Computed values

Formula, Space group, System, Functional, "Near-Fermi-level density of states (DOS, window half-width ≈ 0.4 eV) [states/eV per atom]"
Ag4 Li1 Mg3, "Im-3m, cubic", "neutral Ag monovacancy (VAg), 32-atom cell", SCAN, 0.290